First-principles data

| Formula | System | Functional | Remark | O 1s binding energy shift in the initial-state approximation, relative to the O mean in the pristine film [eV] | Initial-state oxygen 1s core-electron binding energy minus that of the same atom without the defect [eV] |
|---|---|---|---|---|---|
| amorphous Ga-Zn-O with Ga:Zn = 2:1 | O atom (bonded to 3 Ga; 2.64 Å from the defect) at an O vacancy (charge 0; the missing O was bonded to 3 Ga; nearest metals Ga at 1.4 Å, Ga at 1.6 Å, Ga at 2.3 Å, Ga at 3.4 Å and Zn at 3.4 Å) | DFT (r2SCAN) | not checked against measurements; a learned potential made the glass; with the core hole its sign may differ | -0.50 | 0.03 |